compound; method; remark; minimum thermal conductivity at 300 K (Cahill-Pohl model) [W/m·K]; Cahill minimum lattice thermal conductivity κ_min at high temperature [W/m·K]; longitudinal sound speed cL [km/s]; transverse sound velocity vt [km/s]
amorphous Ge50As12Te38; r2SCAN+rVV10; "a learned potential made the glass; its conductivities tend to be high"; 0.35; 0.36; 2.89; 1.61